| crystal | symmetry | functional | remark | mixing enthalpy with respect to R-3m CdBr2 and R-3m CdI2 [meV atom⁻¹] |
|---|---|---|---|---|
| Cd4IBr7 | #6 | MS-PBEl | doubtful: it includes the strain energy of another functional's geometry | 2.770 |